The reaction SiHCl3(g) → SiCl3* + H* (dissociative adsorption) at two bonded surface atoms (bare Ge and bare Ge) on otherwise H-covered Ge(110) (1.36 nm² cell) was studied in r2SCAN+rVV10, where its transition-state interatomic distance of the Si–Ge bond made in the reaction equals 2.92 Å, its transition-state interatomic distance of the H–Ge bond made in the reaction equals 1.79 Å, its transition-state interatomic distance of the Si–H bond broken in the reaction equals 1.62 Å and its lower bound on ν_imag at the transition state equals 136 cm^-1.

Al on Hf's site next to Si on Hf's site in HfO2 (Pca21) (charge -3, C1 symmetry) was studied in r2SCAN, where its average distance between the defect Si atom and 3 neighboring O atoms equals 1.706 Å, its smallest bond length r(Al–O) at the defect centre equals 1.809 Å and its net integrated spin magnetization equals 0 μB.

Zn and Si co-doped wurtzite AlN (8.33% and 8.33% of cation sites, respectively) ((0001) film at -3% biaxial strain, one quasi-random Al40Zn4Si4N48 cell) was studied in PBEsol (remark: not checked against measurements), where its √(C_33^D/ρ) equals 11.02 km s⁻¹.

Within ωB97X-D3(BJ), the initial complex formed between Ru(C6H6) and CH3CH2I in the gas phase before the oxidative-addition step that yields Ru(C2H5)(C6H6)I (triplet) is found to have a d(C–I) for the bond broken by the reaction of 2.14 Å, a Mayer bond order of the C–I bond broken in the reaction of 0.98, a Ru–C distance (bond formed in the reaction) of 3.81 Å, a Mayer bond order of the Ru–C bond formed in the reaction of 0.03, a Ru–I distance (bond formed in the reaction) of 2.62 Å and a Mayer bond order of the Ru–I bond formed in the reaction of 0.60.

Within r2SCAN+rVV10, the TiCl4/monoclinic ZrO2(001) adsorption system, bare surface (coverage 0.93 per nm², intact) (remark: the surface is metastable, as it has a lower form; at best metastable, as a reacted form is lower in r2SCAN+rVV10) is found to have an energy cost of deforming the surface to its adsorbed geometry of 2.04 eV, an adsorbate deformation energy of 2.30 eV, an adsorbate-surface interaction energy relative to the deformed fragments of -7.39 eV, a non-local dispersion part of the adsorption energy of -0.63 eV, a change in zero-point vibrational energy on adsorption of 0.04 eV and a highest harmonic vibrational frequency of the adsorbate of 825 cm^-1.

Co on Cd's site in zinc-blende CdS (F-43m) was studied in r2SCAN, where its no. of unpaired e⁻ (charge +1) equals 4, its no. of unpaired e⁻ (charge 0) equals 3, its on-site magnetic moment of Co in the +1 charge state, integrated over the PAW sphere equals 2.65 μB and its on-site magnetic moment of Co in the 0 charge state, integrated over the PAW sphere equals 2.48 μB.

Tetrakis(ethylmethylamido)hafnium adsorbed on a full inhibitor layer of trimethoxy(propyl)silane (bound by Si(nPr)(OMe)3 → SiC6H15O3* + ½ H2; 1.9 per nm²), less one molecule per cell, on pristine Ru(0001) (1.57 nm² cell, gas at 10 Pa) was studied in transition-state theory on r2SCAN+rVV10 (remark: not checked against measurements; the inhibitors move aside, over an unknown barrier; with estimated vibrations), where its base-10 logarithm of the equilibrium fractional coverage of the intact adsorbate at 250 °C, without reactions equals 0.0.

A surface Al atom (bonded to 6 Al, and to Cl of the adsorbate; 0.4 Å above the adsorbate-free surface's top heavy atom) beside intact adsorbed MoO2Cl2 on bare Al(111) surface (coverage 0.91 per nm²) was studied in r2SCAN on r2SCAN+rVV10 geometries (remark: partly dissociated, with a bond stretched by over 18%; at best metastable, as a reacted form is lower), where its Bader atomic charge q(Al) in the electronic ground state equals 0.57 e and its q_Bader(Al) with the core hole (hole charge included) equals -0.57 e.

Within HSE06 on r2SCAN geometries, an O atom (bonded to 2 In and 1 Zn; to 2 In and 2 Zn without the defect; 3.18 Å from the defect) at an O vacancy (charge +2; the missing O was bonded to 2 In and 1 Zn; nearest metals Zn at 2.0 Å, In at 2.0 Å, In at 2.6 Å, Ga at 3.1 Å and Ga at 3.2 Å) in a-InGaZnO4 model prepared by cooling at 270 K/ps (remark: such values missed their lab check; a learned potential made the glass) is found to have a ¹⁷O NMR quadrupolar coupling parameter C_Q of 6.05 MHz.

Ni on Si's site in TiSi2 (Cmcm) (the 4c Si site whose nearest neighbor is Si at 2.38 Å) was studied in r2SCAN (remark: not checked against measurements), where its defect formation energy relative to the lowest-energy Ni site at the Ti-rich limit where a native defect becomes spontaneous equals 0.44 eV, its defect formation energy relative to the lowest-energy Ni site at the Si-rich limit where a native defect becomes spontaneous equals 0.83 eV and its relative formation energy of Ni (most stable site = 0) at chemical potentials midway between the two limits equals 0.44 eV.

monoclinic BrCY (No. 12) (r2SCAN structure, axes b < a < c) was studied in r2SCAN (remark: without dispersion, so weakly bound layers or chains may lie too far apart), where its mean Fermi velocity v_F equals 7.29 ×10⁵ m/s.

the gas-phase dissociative ionization e⁻ + TeH(NMe2) → TeH⁺ + NMe2 + 2 e⁻ was studied in CCSD(T)//ωB97X-D3(BJ) (remark: not checked against measurements), where its minimum energy thermochemically required for the reaction at 0 K equals 10.70 eV.